At the r²SCAN with half a core hole level, an O atom (neighbours Zn at 1.97 Å (which has 4 O), In at 2.13 Å (6 O), Ga at 2.15 Å (5 O), In at 2.21 Å (5 O)) in a-InGaZnO (In:Ga:Zn = 10:1:1) (defect-free, quenched sample 2, 1 eV broadening, energy scale calibrated to ZnO's measured peak) (remark: such values missed their lab check; a learned potential made the glass) shows an oxygen K-edge photoabsorption onset (defined by σ reaching 0.25 Mb) of 531.55 eV, a center of gravity of the O K-edge absorption from 528 to 548 eV of 538.53 eV, an O K-edge NEXAFS peak position (1st of 3) of 534.0 eV, an O K-edge XAS peak position (peak 2 of 3) of 538.7 eV and an energy position of peak 3 of 3 in the O K-edge absorption spectrum of 540.8 eV.
According to r²SCAN with a full core hole, an O atom (neighbours Ga at 1.83 Å (which has 4 O), Ga at 1.87 Å (5 O), In at 2.22 Å (5 O); 3.32 Å from the defect) at an O vacancy (charge 0; the missing O was bonded to 2 In and 1 Zn; nearest metals In at 1.8 Å, In at 1.9 Å, Zn at 2.0 Å, Ga at 3.0 Å and Zn at 3.4 Å) in a-InGaZnO<sub>4</sub> (cooling rate 3 K/ps) (1 eV broadening, energy scale calibrated to ZnO's measured peak) (remark: such values missed their lab check; a learned potential made the glass) has an oxygen K-edge photoabsorption onset (defined by σ reaching 0.25 Mb) of 531.77 eV, a center of gravity of the O K-edge absorption from 528 to 548 eV of 539.08 eV, an O K-edge NEXAFS peak position (1st of 3) of 535.3 eV, an O K-edge XAS peak position (peak 2 of 3) of 538.4 eV and an energy position of peak 3 of 3 in the O K-edge absorption spectrum of 545.7 eV.